Computed values

* CrAl10 (space group Fd-3m, cubic): r²SCAN mean Bader charge (Cr) -1.83 e, mean Bader charge (Al) 0.18 e
* La2Rh3IrP4 (space group P-4m2, tetragonal): r²SCAN (remark: metallic, and in good metals electrons carry most of the heat) bulk over shear modulus 2.16, longitudinal sound speed 5.52 km/s, transverse sound speed 2.95 km/s, mean sound speed 3.30 km/s, Debye temperature 382 K, minimum lattice thermal conductivity 0.96 W/(m K)
* TaNb2Se6 (space group C2/m, monoclinic): r²SCAN+rVV10 sizes of spin moments (with spin-orbit coupling, Nb) 0.15 μB
* Rb3Tl2US6 (space group C2/m, monoclinic): HSE calculated band gap 0.00 eV
* HfPd9Zn2 (space group P4/mmm, tetragonal): r²SCAN states at Fermi level with spin-orbit coupling 0.82 per eV per atom
* Sc2CS (space group R-3m): r²SCAN permittivity at 633 nm (ε1) 13, permittivity at 633 nm (ε2) 9.5
* Pb3VCl8 (space group C222): r²SCAN + SOC orbital moments (spins along b, V) -0.034 μB, orbital moments (spins along c, V) -0.034 μB
* MnMoS4 (space group P-6m2): r²SCAN+rVV10 largest spin moment within a sphere 2.73 μB
* La3ScAl2O9 (space group P-3m1): r²SCAN shifted to the HSE06 gap onset of direct absorption at 1 per μm 5.39 eV, calculated onset above band gap 0.79 eV, onset of direct absorption at 10 per μm 5.53 eV, direct absorption at 589 nm 0.00 per μm, efficiency of an ideal solar cell 0.5 μm thick by direct absorption 0.0 %
* BaCo3(CO3)4 (space group R3, rhombohedral): r²SCAN+U shifted to the HSE06 gap refractive index at long wavelengths 1.75, electronic permittivity 3.05, refractive index at 589 nm 1.77, birefringence at long wavelengths 0.175, birefringence at 589 nm 0.186, Abbe number 49
* Pb2FePuO8 (space group Cmmm, orthorhombic): HSE calculated least direct gap 2.55 eV
* Sr2RhCu3Ga4 (space group P-4m2): r²SCAN calculated band gap 0.00 eV